Computed values

Calculations on the (010) surface plane of orthorhombic MnBiO4 in Cmmm (13.5 Å thin film) with DFT-PBEsol yield a surface energy of 0.59 J/m2.
Calculations on the (001) surface plane of alpha-cristobalite SiO2 in P4_12_12 (8.8 Å thin film) with PET-MAD-S 1.6 (machine-learned potential) yield a surface energy of 2.17 J/m2. In experiments on SiO2 (amorphous), the mean surface energy is 0.27 J/m² (surface enthalpy).
With optB88-vdW, we obtain for the (100) surface plane of monoclinic TiIrAu in C2/m (4.4 Å thin film) (remark: doubtful: it includes the strain energy of another functional's geometry) a surface energy of 1.92 J/m2.
Calculations on the (010) surface of SrCuInSe3 in P21/m (4.0 Å film) with DFT-HSE06 yield a surface energy of 0.26 J/m2.